First-principles data

Hf–O bond cleavage by HF in the hafnium silicate cluster model Hf(OH)3-OSi(OH)3 in aqueous solution, +3 explicit H₂O, c(etchant) = 1 mol/L, metal first coordinates the entering group, alternative to the most favorable path found | LC-ωPBE-D3(BJ)/SMD//B3LYP-D4 (remark: this method missed its lab check; the metal has fewer neighbors than in many solids, so may react far more easily than its film; the metal may hold too few waters; ωB97M-V's barriers on metals are below measured ones; forms with a further bridge, which can be much lower, were left out) | activation free energy at 25 °C (largest rise from the reactants or any earlier minimum): 61.5 kJ mol⁻¹